First-principles data

DD-RSH-CAM with spin-orbit coupling gives CaGa2Se2Br2 (P3m1, #156) a calculated excess of the least direct gap over the band gap by DD-RSH-CAM of 0.01 eV.
r2SCAN+rVV10 predicts that B2SeS (P63mc, #186) has a magnetic moment of 0.00 μB per atom.